Calculated properties

Ta-Pd compound TaPd in P4/nmm, substitutional Na impurity at the Ta site (Na_Ta), site fraction 1/16 by DFT-HSE06 => N(E) within ~0.4 eV of EF 0.346 states/eV per atom
h-BN in P63/mmc by evGW0@r2SCAN => calculated E_gap 6.30 eV; vs experiment: band gap 6.1 eV (h-BN)
Pt3GeBi5, film, in (10-10) orientation,, slab thickness of about 11 Å, indexed in the ordered cell, Bi atoms nearest the surface replaced with As by DFT-HSE06 => calculated E_gap 0.00 eV
AlSb (aluminum antimonide) in Cm, (010)-oriented surface, 9.6 Å thin film by WC => N(E) within ~0.2 eV of EF 0.229 states/eV per atom
KCrO2 (potassium chromium oxide) in P6_3/mmc, neutral vacancy on the Cr sublattice (V_Cr), periodic cell with 32 atoms by PBEsol+DMFT (remark: not the ground state) => highest long-lived on-site d-electron moment in the paramagnetic (PM) phase 2.945 μB, instantaneous d-shell moment (maximum over sites) 3.086 μB
BaPdGe2 (barium palladium germanide) in R-3m, (11-20)-oriented surface, 12.8 Å thin film by r2SCAN+SOC => N(E) within ~0.2 eV of EF 0.426 states/eV per atom
MoSi2O6 in C2/c by DFT-PBEsol => V/N 11.3 Å³/atom
Ba-Zn compound Ba2Zn, film, in (110) orientation,, roughly 12 Å in thickness, outermost Ba sites occupied by Sr by HSE12 => work function 2.71 eV
AlLiSi2O6 in C222, substitutional Ge impurity at the Al site (Ge_Al), site fraction 1/4 by LAK (remark: doubtful: it includes the strain energy of another functional's geometry) => energy of substitution 6.55 eV
Hf-W-Pb compound Hf2WPb in P4/mmm by DFT-PBEsol => N(E) within ~0.4 eV of EF 0.510 states/eV per atom
ordered Mg0.25Cd0.5Zn0.25Te in P1, substitutional In impurity at the Mg site (In_Mg), site fraction 1/4 by PET-OMat-S+D3(BJ) (machine-learned potential) => energy of substitution 1.44 eV
Mg-Pd-Ga compound MgPdGa in Pnma, (010)-oriented surface, 4.2 Å thin film by DFT-r2SCAN (remark: doubtful) => N(E) within ~0.2 eV of EF 0.331 states/eV per atom